tetragonal WNbO₄ [P4̄2₁m] | DFT-PBEsol | density of states within about 0.4 eV of the Fermi energy 0.378 states/eV per atom
trigonal Ge₂Au₂Te₅ [P3̄m1], ordered, space group P3̄m1, 14% unlike pairs | DFT-r2SCAN | density of states within about 0.4 eV of the Fermi energy 0.440 states/eV per atom
hexagonal Mg₂Ni [P6₂22], under an applied pressure of 20 GPa | WC | density of states within about 0.4 eV of the Fermi energy 0.423 states/eV per atom
GaAl2B3N6 [P3m1] | DFT (LDA) | density of states within about 0.4 eV of the Fermi energy 0.045 states/eV per atom